Computed values

According to DFT-r2SCAN, tetragonal Zn6FeMn in P4/mmm has a mean Bader basin volume V_Bader of Mn of 12.6 Å³, a mean Bader basin volume V_Bader of Fe of 12.9 Å³ and a mean Bader basin volume V_Bader of Zn of 13.7 Å³.